| Compound | Space group | System | Theory | Remark | Lattice thermal conductivity at 300 K (free paths limited by boundaries to 20 nm) [W/(m K)] | Lattice thermal conductivity at 300 K (free paths limited by boundaries to 100 nm) [W/(m K)] | Lattice thermal conductivity at 300 K (free paths limited by boundaries to 1000 nm) [W/(m K)] |
|---|---|---|---|---|---|---|---|
| 4H-silicon carbide | No. 186 | vanadium replacing C, 4H polytype, quasi-cubic C site, neutral charge state with 3 unpaired electrons, V relaxed off-site into an interstitial–vacancy-like pair, defect concentration 1 × 10²⁰ cm⁻³, directionally averaged | HSE06 (partly with r2SCAN force constants) + T-matrix and Boltzmann transport | the same calculation in r2SCAN missed its lab check; leaves out scattering by the defect's spin or reorientation; from a small supercell, whose images affect the defect strongly | 21.6 | 41.3 | 76.9 |